First-principles data

crystal  symmetry  theory  maximum spin moment within an atomic sphere [μB]
TiNi4Zn5  P4/mmm  r²SCAN  0.80
B7Co12Sc2  P-6  r²SCAN  0.92
AlBi2CrO6  R3  r2SCAN+U  2.41
IrNi2Pt  R-3m  r²SCAN  0.84
Fe3GaGe2Zr3  P-62m  r²SCAN  2.80
Ag4Y3  I4/mmm  r²SCAN  0.26
Ni(HSeO3)2·4H2O  C2/c  r2SCAN+U+rVV10  1.72
Mn3Fe  Cmmm  r²SCAN  3.50